Computed values

HSE06 predicts that Hg$_{4}$BeSe$_{5}$ [I$\bar{4}$, No. 82] has a calculated minimum direct energy gap of 0.61 eV.

r2SCAN gives Gd$_{2}$Pt [Pnma, No. 62] a formation enthalpy of -0.9 eV per atom.

r2SCAN+rVV10, from the elastic constants gives CsInB$_{2}$N$_{2}$ [P$\bar{6}$m2, No. 187] a polycrystalline longitudinal sound velocity of 4.66 km s⁻¹, a S-wave velocity V$_{S}$ of the polycrystalline aggregate of 2.66 km s⁻¹ and a Debye temperature θ$_{D}$ calculated from elastic constants of 106 K.

r2SCAN+U predicts that MgMnMo$_{2}$O$_{8}$ (10$\bar{1}$) [C2/m, No. 12] has a valence band maximum below the vacuum level of 7.2 eV.